First-principles data

According to r2SCAN meta-GGA, interstitial H in ScZr2V3N3 in P4/nmm has a binding energy of one added H atom of 0.42 eV, a volume that one added H atom takes up of 1.8 Å³ and a change of the cell's net moment with one H atom added of 0.00 μB. At the r2SCAN meta-GGA level, interstitial H in Sc3Zr2Pt3 in P63/mcm shows a binding energy of one added H atom of 1.10 eV, a volume that one added H atom takes up of -0.8 Å³ and a change of the cell's net moment with one H atom added of 0.00 μB. At the r2SCAN meta-GGA level, H_i in Sc-Mg compound ScMg2 in P-3m1 shows a binding energy of one added H atom of 1.04 eV, a volume that one added H atom takes up of 3.4 Å³ and a change of the cell's net moment with one H atom added of -1.28 μB. According to r2SCAN meta-GGA, H_i in Nd-Y-Mg compound Nd3Y3Mg23 in R3m (remark: 4f moments left out) has a binding energy of one added H atom of 0.82 eV, a volume that one added H atom takes up of 0.6 Å³ and a change of the cell's net moment with one H atom added of 0.00 μB.